First-principles data

| Crystal | Case | Theory | Remark | O K-edge absorption cross section at the 1st of 4 peaks [Mb] | Peak absorption cross section at the oxygen K edge (2nd peak out of 4) [Mb] | Peak absorption cross section σ_peak at the oxygen K edge (3rd peak out of 4) [Mb] | σ_peak (O K-edge, peak 4 of 4) [Mb] |
|---|---|---|---|---|---|---|---|
| amorphous In-Ga-Zn-O (In:Ga:Zn = 3:2:1) | O atom (neighbours Ga at 1.81 Å (which has 4 O), Ga at 1.88 Å (5 O), In at 2.10 Å (6 O); 3.44 Å from the defect) at an O vacancy (charge 0; the missing O was bonded to 3 In and 1 Ga; nearest metals In at 1.9 Å, In at 2.1 Å, In at 2.4 Å, Ga at 2.4 Å and Ga at 3.7 Å), convolved with a 1 eV broadening function, energies calibrated on the observed peak of ZnO | r2SCAN with a full core hole | not checked against measurements; a learned potential made the glass; it may ionize in a larger cell | 0.87 | 0.83 | 0.95 | 0.35 |